| Compound | Space group | Functional | Result | experimental value |
|---|---|---|---|---|
| NaAlO₂ | P6₃/mmc | WC | calculated min. direct gap 1.917 eV | - |
| C₁₂H₁₀Br₂ZnN₂O₄ | P1̄ | MACE-MPA-0+D3(BJ) (machine-learned potential) | bulk elastic modulus 23 GPa | - |
| PuNi₅ | P6/mmm | PBEsol | unit-cell parameter a 4.804 Å; length of lattice vector c 3.896 Å; density 11.46 g cm⁻³; mean nearest-neighbour (NN) spacing 2.455 Å; minimum first-shell distance around Pu 2.773 Å; maximum first-shell bond length around plutonium 3.093 Å | a = 4.861, c = 3.982 Å (CaZn5 type, Ni-rich limit), density = 10.8 g/cm³ (CaZn5 type, X-ray) |
| ordered Ag₂In₀.₅Ga₀.₅BS₄ | C2 | mBJ | reciprocal of the direction-averaged inverse hole effective mass 1.522 m_0 | - |